gas-phase dissociative ionization e⁻ + ScCl2(NEtMe) → ScCl2 + NEtMe⁺ (rearranged) + 2 e⁻
functional: PBE0-D3(BJ)//ωB97X-D3(BJ)
remark: not checked against measurements
thermodynamic threshold (T = 0 K): 9.12 eV

gas-phase dissociative electron attachment e⁻ + P(OMe)2 → P(OMe) + OCH3⁻
functional: B2GP-PLYP-D3(BJ)//ωB97X-D3(BJ)
remark: not checked against measurements
thermodynamic threshold (T = 0 K): 2.06 eV

gas-phase dissociative ionization e⁻ + InMePh → InMe⁺ + Ph + 2 e⁻
functional: r²SCAN-D4//ωB97X-D3(BJ)
remark: not checked against measurements
thermodynamic threshold (T = 0 K): 8.74 eV

gas-phase dissociative electron attachment e⁻ + HfCl3(Me-amd) → HfCl2(Me-amd) + Cl⁻, Me-amd: N,N'-dimethylacetamidinato
functional: r²SCAN-D4//ωB97X-D3(BJ)
remark: not checked against measurements
thermodynamic threshold (T = 0 K): 1.62 eV

the gas-phase dissociative electron attachment e⁻ + BHFCl → BHF⁻ + Cl
functional: ωB97M-V//ωB97X-D3(BJ)
remark: not checked against measurements
thermodynamic threshold (T = 0 K): 5.00 eV

gas-phase ion-pair formation e⁻ + MoO2Cl2(NMe3) → MoOCl2(NMe3)⁺ + O⁻ + e⁻
functional: B2GP-PLYP-D3(BJ)//ωB97X-D3(BJ)
remark: not checked against measurements
thermodynamic threshold (T = 0 K): 11.44 eV

gas-phase DEA reaction WO₂H₂ + e⁻ → WO₂H⁻ + H
functional: CCSD(T)//ωB97X-D3(BJ)
remark: not checked against measurements; some of this molecule's thresholds have a large triples correction; a ground state's spin is unsure
thermodynamic threshold (T = 0 K): 1.36 eV

gas-phase dissociative ionization e⁻ + Mo(iPrCp)H → MoH⁺ + iPrCp + 2 e⁻
functional: ωB97M-V//ωB97X-D3(BJ)
remark: not checked against measurements; a ground state's spin is unsure
thermodynamic threshold (T = 0 K): 10.60 eV

gas-phase dissociative ionization e⁻ + Ir(EtCp) → Ir + EtCp⁺ + 2 e⁻
functional: ωB97M-V//ωB97X-D3(BJ)
remark: not checked against measurements; includes a large, rough spin-orbit shift; a ground state's spin is unsure
thermodynamic threshold (T = 0 K): 10.83 eV

gas-phase dissociative electron attachment e⁻ + RhCp(CO)(PMe3) → RhCp(PMe3)⁻ + CO
functional: B2GP-PLYP-D3(BJ)//ωB97X-D3(BJ)
remark: not checked against measurements
thermodynamic threshold (T = 0 K): 2.00 eV

gas-phase dissociative electron attachment e⁻ + Rh(Me-amd)2 → Rh(Me-amd) + Me-amd⁻, Me-amd: N,N'-dimethylacetamidinato
functional: PBE0-D3(BJ)//ωB97X-D3(BJ)
remark: not checked against measurements; a ground state's spin is unsure
thermodynamic threshold (T = 0 K): 2.41 eV

the gas-phase dissociative ionization e⁻ + InFI → InI⁺ + F + 2 e⁻
functional: B2GP-PLYP-D3(BJ)//ωB97X-D3(BJ)
remark: not checked against measurements
thermodynamic threshold (T = 0 K): 11.53 eV